First-principles data

Compound  Space group  System  Theory  Remark  Result
reaction Mo(PF₃)* → Mo* + PF₃* on Si-terminated Mo₅Si₃(110)  -  -  harmonic transition-state theory on rev-vdW-DF2  this method missed its lab check on barriers  log10 of the reverse rate coefficient in s⁻¹ per surface site at 300 °C, for unit coverages of the reacting species 5.0
amorphous HfO₂ bearing 6.7 OH groups per square nanometer  -  surface O atom (bonded to H and Hf, and to Si of the adsorbate; donating an H bond to Cl; 0.1 Å below the adsorbate-free surface's top heavy atom; one of 2 alike) beside intact adsorbed Si2Cl6, at a coverage of 0.84/nm²  HSE06 ΔSCF on r2SCAN+rVV10 geometries  its lab check passed, but had no case like this; one small patch, and a learned potential made the glass; at best metastable, as a reacted form is lower  O 1s core-level binding energy (CLBE, from the surface's pre-adsorption vacuum level, aligned to one measured peak) 536.77 eV; ΔE_B(O 1s) relative to the substrate line 2.42 eV
clean Nb(110) single-crystal surface  -  ordered monolayer of the thiol C4H10S (R-SH → RS* + ½ H2, R = butyl), surface density 4.34 molecules per nm², 1 in each cell  rev-vdW-DF2  -  count of tail torsion angles in the gauche state 0 per cell; mean molecule–substrate bond count 4 per molecule; mean bond length between adsorbate S and surface Nb 2.59 Å
amorphous In-Ga-Zn oxide (In:Ga:Zn = 3:2:1)  -  O atom (bonded to 3 In and 1 Ga; 3.69 Å from the defect) at interstitial H (charge +1; as a hydroxyl; nearest metals In at 2.4 Å, In at 2.6 Å, Ga at 3.0 Å, In at 3.1 Å and In at 3.3 Å)  HSE06 on r2SCAN geometries  such values missed their lab check; a learned potential made the glass  oxygen-17 quadrupolar coupling C_Q 2.61 MHz
extra iridium atom in organosilicate glass (SiCOH) with one methyl group per three Si  -  energetically preferred site of each cell, arithmetic mean over cells  PBEsol on r2SCAN geometries  not checked against measurements; the glass is a bond-switching model  charge-state transition level (+1/0) referenced to the VBM 2.41 eV; charge-state transition level (0/-1) referenced to the VBM 3.46 eV
ordered Hf₀.₅Zr₀.₅O₂  Pc  N interstitial defect (Nᵢ), total magnetic moment 0 μB for q = +5 and 1 μB for q = +4, metastable configuration at q = +4  HSE06 hybrid DFT  one charge is never the lowest (negative U); an unsure charge correction; a lower structure may be missing; the host also self-traps holes; such energies were too low in their lab check  vertical absorption energy for exciting a valence band electron to the defect at charge +5 5.08 eV
W  Im-3m  ordered alloy with Ti on 1 of 16 W sites, neutral W15Ti cell of symmetry Pm-3m, in tension along [100], other stresses relaxed  RPBE  -  Cauchy stress at 15% tensile strain 28.6 GPa; Cauchy stress at 16.1% tensile strain 28.6 GPa; Cauchy stress at 17.5% tensile strain 28.5 GPa; Cauchy stress at 20% tensile strain 26.2 GPa
gaseous V(SH)  -  name: (sulfanyl)vanadium  G0W0@ωB97X-D3(BJ)//ωB97X-D3(BJ)  not checked against measurements  negative of the energy of occupied level 1 relative to vacuum, counted from the highest, degenerate levels grouped 7.0 eV; negative of the energy of occupied level 2 relative to vacuum, counted from the highest, degenerate levels grouped 7.8 eV; negative of the energy of occupied level 3 relative to vacuum, counted from the highest, degenerate levels grouped 8.0 eV; negative of the energy of occupied level 4 relative to vacuum, counted from the highest, degenerate levels grouped 8.1 eV; negative of the energy of occupied level 5 relative to vacuum, counted from the highest, degenerate levels grouped 9.0 eV; negative of the energy of occupied level 6 relative to vacuum, counted from the highest, degenerate levels grouped 9.8 eV
stannic oxide  P4₂/mnm  rutile structure, uniaxial tensile stress along [110]  r2SCAN meta-GGA  -  transverse strain ε_⊥ orthogonal to [001] and the load under an applied tensile strain of 1% 0.1 %; transverse strain ε_⊥ orthogonal to [001] and the load under an applied tensile strain of 2.5% 0.3 %; transverse strain ε_⊥ orthogonal to [001] and the load under an applied tensile strain of 5% 0.6 %; transverse strain ε_⊥ orthogonal to [001] and the load under an applied tensile strain of 7.5% 0.9 %
nitrogen on the oxygen site with added hydrogen near the interface of a-HfO₂ on a-In₃GaZn₂O₈  -  within non-crystalline In₃GaZn₂O₈, 0.5 Å from interface no. 1  HISS  one site in one model; a metastable level in HSE06; the glass itself may hold the carrier; the passivant doesn't stay bonded at the defect; the same calculation in HSE06 missed its lab check  (+1/0) charge transition level above the a-In₃GaZn₂O₈ VBM 0.94 eV
monoclinic-phase ZrO₂(001) hydroxylated to 7.5 bridging OH per nm²  -  etch step *Zr + *OH + HI(g) → *Zr-I + H2O(g) (HI turning OH into H2O), 1.07 nm² supercell  r2SCAN+rVV10  not checked against measurements; a barrierless path may exist  ΔE‡ relative to the adsorbed reactants 0.08 eV; TS energy relative to isolated reactants -0.38 eV; reverse barrier height measured from the adsorbed product state 0.65 eV; effective activation energy E_a,eff (largest rise from any state to any subsequent state, desorption included) 1.24 eV
one Re atom on free-standing monolayer h-BN with a 21.8° tilt boundary of pentagons and heptagons, with N-N bonds  -  -  RPBE on r2SCAN+rVV10 geometries  the same calculation in r2SCAN+rVV10 missed its lab check; the saddle is unconfirmed  E_TS − E_free atom for penetration through the sheet 1.27 eV; energy relative to an adatom on the pristine sheet at the transition state for passing through 1.10 eV
elementary step HCOOH* → HCOO* + H* over Mo(321) in the presence of 1.2 adsorbed PhEt molecules per nm²  -  1.67 nm² cell, PhEt: ethylbenzene  harmonic transition-state theory on rev-vdW-DF2  this method missed its lab check on clean surfaces' barriers  log10 of the forward rate constant in s⁻¹ at 200 °C 9.5; log10 of the forward rate constant in s⁻¹ at 300 °C 10.1; log10 of the forward rate constant in s⁻¹ at 400 °C 10.5; log10 of the reverse rate coefficient in s⁻¹ per surface site at 300 °C, for unit coverages of the reacting species -3.0
Si₂N₂O/Si(001)  -  Si dangling bond (backed by three Si, a centre of the Pb family) with N in place of the Si near the interface, z = 0.9 Å into Si, with z = 0 at interface 1  HSE06 hybrid DFT  one site in one model; this method missed its lab check  E(0/-1) − E_V, with E_V of Si 0.76 eV
gas-phase ligand-exchange reaction Ir(acac)(1,5-cod) + BCl₃ → Ir(1,5-cod)Cl + BCl₂OC(CH₃)(CHC(CH₃)(O))  -  acac: acetylacetonate, cod: 1,5-cyclooctadiene  ωB97M-V//ωB97X-D3(BJ)  -  Eckart-barrier tunneling enhancement factor at the highest saddle point at 100 °C 1; Eckart-barrier tunneling enhancement factor at the highest saddle point at 200 °C 1; Eckart-barrier tunneling enhancement factor at the highest saddle point at 300 °C 1; Eckart-barrier tunneling enhancement factor at the highest saddle point at 400 °C 1
gaseous InH2(PH3)  -  name: dihydrido(phosphine)indium  binary-encounter-Bethe (BEB) theory on G0W0 levels//ωB97X-D3(BJ)  not checked against measurements  k_iz (Maxwellian, T_e = 2 eV) 1.1e-15 m³/s; k_iz (Maxwellian, T_e = 3 eV) 5.4e-15 m³/s; k_iz (Maxwellian, T_e = 5 eV) 2.4e-14 m³/s; k_iz (Maxwellian, T_e = 10 eV) 9.7e-14 m³/s
Sn on Si's site near the interface of SiO2 on Si0.75Ge0.25(001) strained to Si  -  1.1 Å from interface 1 in a-SiO₂, coordinated by 4 O  r2SCAN meta-GGA  one site in one model; a metastable level in HSE06; the same calculation in HSE06 missed its lab check  Fermi level position above the Si₀.₇₅Ge₀.₂₅ VBM where the stable charge state changes between -1 and -2 0.34 eV
an adlayer of atomic I on Al/Ru-terminated RuAl(110)  -  1.01 nm² cell  rev-vdW-DF2  -  surface work function at 3.9 adsorbates/nm² 4.64 eV; Bader net charge per adsorbed species (mean) at 3.9/nm² -0.23 e; surface work function at 4.9 adsorbates/nm² 4.63 eV; Bader net charge per adsorbed species (mean) at 4.9/nm² -0.27 e; surface work function at 5.9 adsorbates/nm² 4.73 eV; Bader net charge per adsorbed species (mean) at 5.9/nm² -0.21 e
bare NiSi (010) substrate (Pnma axes, b < a, c)  -  surface Si atom (bonded to 4 Ni, and to Cl and Nb of the adsorbate; 0.2 Å above the adsorbate-free surface's top heavy atom) beside reacted NbCl5 (split into Cl3Nb (on Ni and Si), Cl (on Si) and Cl (on Ni and Si)), at a coverage of 0.89/nm²  r2SCAN+rVV10  the thin slab distorts; the surface is metastable, as it has a lower form; other products may be lower  shortest Si-Ni bond distance 2.38 Å; longest Si–Ni bond 2.74 Å; distance from surface Si to the bonded Cl atom of the adsorbate 2.22 Å; distance from surface Si to the bonded Nb atom of the adsorbate 2.61 Å
reaction H2O2* → 2 OH* on Rh(111) precovered with 1.9 (MeCp) per nm²  -  1.57 nm² surface supercell  RPBE//rev-vdW-DF2  any barrier to entering the layer is left out; the top lies below the separated reactants or products  transition-state energy referenced to the vapor-phase reactant -0.04 eV
uncovered (0001) face of ruthenium  -  band of the Si-F stretch of F bonded to Si (mixed with the Si-F stretch of F bonded to Ru and Si; the lower in wavenumber of 2 such; one mode per cell) at the reacting site before the step F* + SiF3* → SiF4 (earlier: SiF4 dissociates at its bond to F), 1.0 nm² supercell  rev-vdW-DF2  not checked against measurements  IR intensity per cell with the field normal to the surface 11 km/mol
gaseous SnFI3  -  name: fluorotriiodotin  binary-encounter-Bethe (BEB) theory on G0W0 levels//ωB97X-D3(BJ)  not checked against measurements  total electron-impact ionization cross section at 100 eV 18.3 Å²; total electron-impact ionization cross section at 200 eV 13.6 Å²; total electron-impact ionization cross section at 500 eV 7.64 Å²; total electron-impact ionization cross section at 1000 eV 4.54 Å²
rhombohedral YOF  R-3m  Rh on Y's site, in the growth that favours it most, with chemical potentials relative to the elements of 0 eV for Rh and -7.6 eV for Y  r2SCAN with HSE06 band edges  an unsure finite-size correction; not checked against measurements  formation energy at the VBM for charge state -4 21.05 eV
zinc-blende GaP  F-43m  Ni on Ga's site, in its lowest form at each charge  r2SCAN meta-GGA  not checked against measurements  charge-state -2 relaxation volume, Fermi level pinned to the valence band edge -7.8 Å^3; V_rel (q = -2, E_F = CBM) -1.6 Å^3; slope of defect formation energy vs. (001) biaxial tensile strain, charge state -2, Fermi level at VBM 49 meV/%; strain sensitivity of the defect formation energy under [110] uniaxial tensile stress, signed minimum over orientations (q = -2, Fermi level at VBM) 8 meV/%; max ∂E_form/∂ε for [110] uniaxial stress, tension positive, maximum taken over orientations, charge state q = -2, ε_F = VBM 40 meV/%
zinc-blende AlAs  F-43m  C on As's site next to a vacancy of As, charge +2, Cs symmetry, local vibrational mode: the 3rd highest of 8, mainly a stretch of Al-C  HSE06 at r2SCAN's lattice  the structure may be metastable in r2SCAN  vibrational wavenumber in the harmonic approximation using a cell with 64 sites and a single k point 570 cm-1
reactant complex of the gas-phase protolysis Nb((CH3)3CN)(N(CH3)2)3 + CH3OH → Nb((CH3)3CN)(N(CH3)2)2(CH3O) + HN(CH3)2  -  total electron spin 0  ωB97X-D3(BJ)  -  Nb-N internuclear distance for the bond broken in going from reactants to products 2.02 Å; niobium-nitrogen bond order from Mayer analysis for the bond that the reaction breaks 0.74; H-O internuclear distance for the bond broken in going from reactants to products 0.97 Å; hydrogen-oxygen bond order from Mayer analysis for the bond that the reaction breaks 0.93; Nb-O bond distance (bond that forms during the reaction) 3.79 Å; Mayer bond order of the Nb–O bond formed in the reaction 0.04
the reaction Co(tmeda)Cl2* → Co(CH3N(CH3)CH2CHN(CH3)CH3)Cl2* + H* on Si-terminated CoSi2(111) precovered with 16.1 Si per nm²  -  1.49 nm² cell, tmeda: tetramethylethylenediamine  optB88-vdW//rev-vdW-DF2  the same calculation in rev-vdW-DF2 missed its lab check on clean surfaces' barriers; only an estimate, as no saddle converged; a reactant or product has no intact minimum  transition-state energy referenced to the vapor-phase reactant -1.00 eV
GaN(0001), with OH on three in four of the top Ga atoms and H2O on the rest, after adsorbing 5.7 HF per nm²  -  removal of one surface atom as NH3(g), 1.05 nm² cell  RPBE//r2SCAN+rVV10  not checked against measurements; a rebuilt layer, which a real surface needn't reach; an upper bound; the polar slab has an unscreened field; the starting surface has a lower form  ΔE_removal at the most favorable site found, with any ligands drawn from the surface 0.90 eV
HfO₂ (polar orthorhombic Pca2₁) doped with Nd on 6.25% of the cation sublattice and charge-balanced by vacancies on 1.56% of O sites  -  biaxially strained (0%) (001) film, single Hf₃₀Nd₂O₆₃ SQS, coherent polarization reversal, O-crossing path through Pbcm (cation planes traversed)  DFT (PBEsol)  not checked against measurements  ferroelectric switching barrier 156.9 meV per formula unit; energy of the switched state relative to the initial state, with the dopant sites unchanged 4.3 meV per formula unit; half of the polarisation reversal 2P_s along the c-axis 66.8 μC/cm2
the aqueous oxidation of the Ge-H bond of GeH3-H by H2O2 with HCl  -  3 further explicit waters, etchant at 1 mol/L, its parts already together, one-step oxidation  PBE0-D3(BJ)/SMD//B3LYP-D4  this method missed its lab check; B3LYP-D4 and ωB97M-V disagree, so the saddle may be misplaced; ωB97M-V's barriers for Ge and SiGe are far above those from measured etch rates  Gibbs free energy barrier at 25 °C (largest rise from the reactants or any preceding minimum) 109.4 kJ mol⁻¹; lg(k/s⁻¹) per bond from Eyring theory at 25 °C and c(preassociated etchant) = 1 mol/L -6.4
V_O near the orthorhombic HfO₂(100)/amorphous SiO₂ interface  -  0.7 Å into the orthorhombic HfO2 from interface 1, total charge +2, reaction: H in the O vacancy + H on a nearby anion → the vacancy + H2  r2SCAN meta-GGA  one path at one site in one model; not checked against measurements  energy barrier from the initial state to the transition state 1.03 eV; E_a,rev 0.25 eV; energy of reaction (final minus initial state) 0.78 eV
amorphous Ga₂O₃  -  O atom (bonded to 3 Ga; 3.70 Å from the defect) at interstitial H (charge -1; as a hydroxyl; nearest metals Ga at 2.4 Å, Ga at 2.4 Å, Ga at 2.9 Å, Ga at 3.3 Å and Ga at 3.4 Å)  LAK on r2SCAN geometries  such values missed their lab check; a learned potential made the glass; metals trap two of the electrons; includes a lasting rearrangement of the glass  oxygen-17 quadrupolar coupling C_Q 5.60 MHz